1. CsTlGeI4 (I4mm): r2SCAN+rVV10 formation energy -0.81 eV/atom